First-principles data

Task: estimate the GGA-PBEsol result for tetragonal AgLa2LiO2Te2 (P-4m2).
Answer: volume 21 Å³/atom

Q: What does rigid-ion Morse (force field) give for 9R-BaO3Si (biaxially strained by +1.5% in the (0001) plane, cell otherwise fixed)?
A: The energy relative to the unstrained cell is 5.507 meV/atom and the mean in-plane stress, positive in tension is 4.586 GPa.

Task: estimate the evGW@r2SCAN result for cubic Ag2ReCl6 (silver rhenium chloride) (Fm-3m).
Answer: theoretical band gap 2.5 eV

Q: What does HSE06 give for RbYIn2Cl6 (R3)?
A: The volume is 36 Å³/atom.

Q: What does GGA-PBEsol give for Mn3IrRhSe8 (Cm) (at 1 GPa) (remark: not the ground state)?
A: The volume is 20 Å³/atom.

Task: estimate the PET-OMAD-S (machine-learned potential) result for monoclinic ordered Mg0.5Hg0.5Se (Pm).
Answer: volume 27 Å³/atom

Task: estimate the HSE06+D3(BJ) result for orthorhombic Br3F3Ti2 (Amm2).
Answer: theoretical band gap 1.3 eV

Task: estimate the PET-OMat-S (machine-learned potential) result for trigonal GaAl2Sb3 (gallium aluminum antimonide) (P3m1) (ordered P3m1 structure with 33% unlike-atom pairs).
Answer: volume 30 Å³/atom

Q: What does HSE06 give for triclinic intermetallic Fe9Al8In4 (P1) (under biaxial strain of +2.25% in the (100) plane)?
A: The net magnetic moment is 1.0 μB/atom.

Task: estimate the r2SCAN+D3(BJ)+SOC result for monoclinic BiP3Si2Zn2 (C2).
Answer: hole mass (harmonic mean over directions) 0.215 m_e

Q: What does MACE-MPA-0 (machine-learned potential) give for orthorhombic intermetallic Mn2Pd3Au3 (Pmmm)?
A: The formation energy is -0.2 eV/atom.

Task: estimate the GGA-PBEsol result for Gd2HgPtAl8Ge4 (C2/m).
Answer: volume 20 Å³/atom

Task: estimate the vdW-DF3-opt2 result for Zn3Al4Ga (R-3m).
Answer: density of states within about 0.2 eV of the Fermi level 0.345 states/eV per atom

Q: What does HSE06 give for monoclinic SSeTe2Zn4 (Cm) (+1.6% strain applied along the [001] axis)?
A: The volume is 25 Å³/atom.

Q: What does r²SCAN give for hexagonal LaPtGe (lanthanum platinum germanide) (P6_3/mmc) (with the lattice vectors of LaCuGe)?
A: The density of states within about 0.2 eV of the Fermi level is 0.915 states/eV per atom.

Task: estimate the r2SCAN+rVV10 result for monoclinic B4N2PSb (Cm).
Answer: density of states within about 0.2 eV of the Fermi level 0.120 states/eV per atom